TaS₂, sulfur-site bismuth in a sheet, 1 of 24 replaced
functional: PET-OMAD-S (machine-learned potential)
substitution energy E_sub: 2.31 eV

Sc₂S₃ [R3̄c, No. 167]
functional: r²SCAN+rVV10
enthalpy of formation: -2.26 eV/atom
expt.: Sc2S3 (Fddd): formation enthalpy -1171.5 kJ/mol, or -2.4284 eV/atom (298 K)

Ti₄FeRh [P4/mmm, No. 123], (101) face, 5.7 Å thick
functional: hybrid DFT (HSE06)
theoretical Eg: 0.00 eV

TaCo₂In [Fm3̄m, No. 225], (110) face, 4.3 Å thick
functional: PBEsol+SOC
density of states within about 0.2 eV of the Fermi energy: 1.139 states/eV per atom
maximum local spin moment: 0.073 μ_B
magnitude of the largest atomic orbital magnetic moment: 0.006 μ_B